First-principles data

crystal & symmetry & system & theory & result \\
\hline
WMoSe₂S₂ & P3m1, no. 156 & periodic 2/2 multilayer & LDA & E_form -0.86 eV per atom \\
MgCdHg₄Se₆ & C2, no. 5 & periodic 2/2 multilayer & PBEsol & mean interatomic distance between cadmium and its 4 nearest neighbouring atoms 2.682 Å; mean interatomic distance between magnesium and its 4 nearest neighbouring atoms 2.643 Å \\